| Formula | Space group | Case | Functional | Remark | Result |
|---|---|---|---|---|---|
| ordered Hf0.5Zr0.5O2 | Pc, #7 | nitrogen-for-oxygen substitution next to a gallium-for-hafnium substitution, polar orthorhombic phase, Hf and Zr in alternate (001) planes, charge +3, spin 1/2, on the O site with 1 Hf and 2 Zr at a mean 2.11 Å, about C1 symmetry, nucleus: O with 2 Zr at 2.05 to 2.17 Å and 1 Hf at 2.12 Å, 3.92 Å from the atom with the most spin | HSE | - | ¹⁷O A_iso -1.74 MHz; electron–nuclear dipolar coupling constant T for ¹⁷O (A∥ = A_iso + 2T) -0.98 MHz; ¹⁷O quadrupole coupling constant 2.14 MHz; EFG asymmetry parameter η 0.41; Voronoi atomic spin population ρ 0.005 electrons; N_p↑ − N_p↓ in the atom's PAW sphere 0.004 electrons |
| zircon-type ZrSiO4 | - | lanthanum-for-zirconium substitution, charge +1, spin 1, about C1 symmetry, nucleus: O with 1 Si at 1.66 Å and 2 Zr at 2.23 to 2.29 Å, 5.67 Å from the atom with the most spin | DD-PBE0 on HSE06 geometries | the defect's images may have set the spin's place | ¹⁷O A_iso -22.7 MHz; electron–nuclear dipolar coupling constant T for ¹⁷O (A∥ = A_iso + 2T) -28.8 MHz; Voronoi atomic spin population ρ 0.351 electrons |
| m-ZrO2 | - | silicon-for-zirconium substitution next to a niobium-for-zirconium substitution, charge -1, spin 1, about C1 symmetry, nucleus: O with 3 Zr at 2.15 to 2.22 Å and 1 Nb at 2.30 Å, 2.3 Å from the atom with the most spin | PBEsol on HSE06 geometries | - | ¹⁷O A_iso 2.08 MHz; electron–nuclear dipolar coupling constant T for ¹⁷O (A∥ = A_iso + 2T) 1.00 MHz; ¹⁷O quadrupole coupling constant -1.49 MHz; Voronoi atomic spin population ρ 0.043 electrons |
| α-Al2O3 | R-3c, #167 | zirconium-for-aluminum substitution next to a silicon-for-aluminum substitution, charge +1, spin 1/2, about C1 symmetry, nucleus: O with 1 Si at 1.69 Å, 2 Al at 1.90 to 2.17 Å and 1 Zr at 2.09 Å, 2.09 Å from the atom with the most spin | PBEsol on HSE06 geometries | this charge is never the stable one | ¹⁷O A_iso -21.5 MHz; electron–nuclear dipolar coupling constant T for ¹⁷O (A∥ = A_iso + 2T) -5.83 MHz; ¹⁷O quadrupole coupling constant -3.58 MHz; Voronoi atomic spin population ρ 0.074 electrons |
| bixbyite In2O3 | Ia-3, #206 | indium vacancy next to a tungsten-for-indium substitution, charge +1, spin 1/2, on the In site with 6 O at a mean 2.18 Å and the In site with 6 O at a mean 2.19 Å, about C1 symmetry, nucleus: O with 4 In at 2.16 to 2.22 Å, 2.66 Å from the atom with the most spin | HSE | this charge is never the stable one | ¹⁷O A_iso -6.91 MHz; electron–nuclear dipolar coupling constant T for ¹⁷O (A∥ = A_iso + 2T) -10.4 MHz; Voronoi atomic spin population ρ 0.056 electrons; s-orbital spin population in the atom's PAW sphere 0.001 electrons; N_p↑ − N_p↓ in the atom's PAW sphere 0.052 electrons |
| beta-Ga2O3 | - | zinc-for-gallium substitution next to an aluminum-for-gallium substitution, charge 0, spin 1/2, on the Ga site with 4 O at a mean 1.84 Å and the Ga site with 6 O at a mean 2.00 Å, about C1 symmetry, nucleus: O with 3 Ga at 1.86 to 2.00 Å, 2.45 Å from the atom with the most spin | DD-PBE0 on HSE06 geometries | - | ¹⁷O A_iso -42.1 MHz; electron–nuclear dipolar coupling constant T for ¹⁷O (A∥ = A_iso + 2T) -31.7 MHz; ¹⁷O quadrupole coupling constant 2.16 MHz; Voronoi atomic spin population ρ 0.184 electrons |
| monoclinic HfO2 | - | rhodium interstitial defect, charge +2, spin 1/2, about Ci symmetry, nucleus: O with 1 Rh at 2.01 Å and 3 Hf at 2.16 to 2.19 Å, 2.01 Å from the atom with the most spin, mean of 2 alike | r²SCAN on HSE06 geometries | in a test radical the isotropic part was over 25% off the all-electron value | ¹⁷O A_iso -2.48 MHz; electron–nuclear dipolar coupling constant T for ¹⁷O (A∥ = A_iso + 2T) -0.71 MHz |
| α-quartz SiO2 | - | lithium interstitial defect next to a tin-for-silicon substitution, charge 0, spin 1/2, about C1 symmetry, nucleus: O with 2 Si at 1.61 Å, 3.24 Å from the atom with the most spin | HSE | - | ¹⁷O A_iso -31.4 MHz; electron–nuclear dipolar coupling constant T for ¹⁷O (A∥ = A_iso + 2T) -3.37 MHz; ¹⁷O quadrupole coupling constant -5.54 MHz; EFG asymmetry parameter η 0.20; Voronoi atomic spin population ρ 0.055 electrons; s-orbital spin population in the atom's PAW sphere 0.003 electrons |